First-principles data

When Cu at the coincidence interface of Ru(0001) with Ti(0001) (substituting on the most open Ru site, one solute atom per 1.01 nm², matched at 16:13 surface cells, rotated by 13.9°, Ti strained by 2.2% and 2.2%) is calculated with r²SCAN (remark: not checked against measurements; an idealized interface, with no sites tried inside the Ti), the segregation energy relative to a substitutional site in bulk Ru (negative = favorable segregation) is -0.61 eV.

When gaseous Mo(acac)⁺ (quintet, cation of: (acetylacetonato)molybdenum) is calculated with ωB97X-D3(BJ), the zero-point vibrational energy (ZPVE) is 3.088 eV.